Simulation summary

Ge20Sb14Se66 glass
functional: r2SCAN+rVV10
remark: a learned potential made the glass
electronic dielectric constant: 6.93
static dielectric constant: 11.9

Si32As24Se44 glass
functional: r2SCAN+rVV10
remark: a learned potential made the glass
electronic dielectric constant: 6.26
static dielectric constant: 7.99

amorphous Al70Si30 oxynitride with 39% N
functional: r2SCAN+rVV10
remark: a learned potential made the glass
electronic dielectric constant: 3.31
static dielectric constant: 8.86

amorphous Ti52Si30La18 oxide
functional: r2SCAN+rVV10
remark: a learned potential made the glass
electronic dielectric constant: 4.00
static dielectric constant: 17.8

36.9Y2O3·19.7Ta2O5·36.1TiO2·7.4Sc2O3 glass
functional: r2SCAN+rVV10
remark: a learned potential made the glass
electronic dielectric constant: 4.39
static dielectric constant: 21.7

(TiO2)0.9(GeO2)0.1 glass
functional: r2SCAN+rVV10
remark: a learned potential made the glass
electronic dielectric constant: 5.41
static dielectric constant: 28.1

53.6La2O3·28.2Ta2O5·9.1ZrO2·9.1TeO2 glass
functional: r2SCAN+rVV10
remark: a learned potential made the glass
electronic dielectric constant: 4.27
static dielectric constant: 24.3

61.4HfO2·20.5Al2O3·18.1TiO2 glass
functional: r2SCAN+rVV10
remark: a learned potential made the glass
electronic dielectric constant: 4.11
static dielectric constant: 18.3

75TiO2·25Ta2O5 glass
functional: r2SCAN+rVV10
remark: a learned potential made the glass
electronic dielectric constant: 4.92
static dielectric constant: 25.6

91.3SiO2·8.7Al2O3 glass
functional: r2SCAN+rVV10
remark: a learned potential made the glass
electronic dielectric constant: 2.22
static dielectric constant: 4.37

In10Se19S71 glass
functional: r2SCAN+rVV10
remark: a learned potential made the glass
electronic dielectric constant: 5.69
static dielectric constant: 8.10

amorphous La40Sr36Zr24 oxide
functional: r2SCAN+rVV10
remark: a learned potential made the glass
electronic dielectric constant: 3.94
static dielectric constant: 22.1